Computed values

Calculations on the [Ga(C4H13N3)(H2O)3]3+ cation in aqueous media (octahedral, singlet, ligand bound by 3 amine N; ligand, in any protonation state: diethylenetriamine) with B3LYP-D4/C-PCM with no outer waters yield a shortest bond length from Ga to the ligand's amine N of 2.045 angstrom, a longest gallium–amine N bond length of 2.075 angstrom, a shortest Ga–O(water) distance of 2.034 angstrom and a longest Ga–OH2 bond length of 2.072 angstrom.